DFT results

r2SCAN shifted to the HSE06 gap run on NASICON-type RbZr2(AsO4)3 finished: index of refraction at 589 nm for light polarized perpendicular to the c-axis = 1.71, refractive index n_c at 589 nm = 1.73
r2SCAN shifted to the HSE06 gap run on K3Sr2PuO6 (C2/m) finished: index of refraction at 589 nm for light polarized perpendicular to the ab-plane = 1.79, 589 nm refractive index along an indicatrix axis inclined at 18° to b = 1.84, principal refractive index at 589 nm (18° from a) = 1.84
r2SCAN shifted to the HSE06 gap run on RaHfTeO6 (P-31c) finished: index of refraction at 589 nm for light polarized perpendicular to the c-axis = 1.86, refractive index n_c at 589 nm = 1.80
r2SCAN+rVV10 shifted to the HSE06 gap run on Rb2Re3Se6 (C2/c) finished: refractive index n at 589 nm for polarisation normal to (100) = 3.25, refractive index n_b at 589 nm = 3.32, refractive index n_c at 589 nm = 3.36